Computed values

α-cristobalite SiO2(101) surface with 4.9 single silanol groups/nm², reaction O-GeF3* + H2O → O-GeF2(OH)* + HF (co-reactant's ligand exchange; following O-H* + GeF4 → O-GeF3* + HF; the grafted Ge is bonded to one O of the surface), 1.63 nm² surface cell by HSE06-D3(BJ)//r2SCAN+rVV10 with a CCSD(T) cluster correction (remark: r2SCAN+rVV10 missed its lab check on barriers; a higher saddle may lie on the way) → E_a (from the adsorbed state) 0.53 eV, ΔE‡ relative to separated reactants -0.09 eV, reverse activation energy relative to the adsorbed products 0.57 eV, overall barrier E_b (biggest climb from any state to a downstream state, up to and including desorption) 0.61 eV
Ge(110) with H termination away from the reaction site, reaction AlCl3(g) → AlCl2* + Cl* (dissociative adsorption) at two bonded surface atoms (bare Ge and bare Ge), surface cell area 1.36 nm² by rev-vdW-DF2//r2SCAN+rVV10 (remark: r2SCAN+rVV10 missed its lab check on barriers) → activation barrier from the adsorbed state 0.24 eV, apparent activation energy (TS relative to the separated reactants) -1.02 eV, reverse barrier 0.01 eV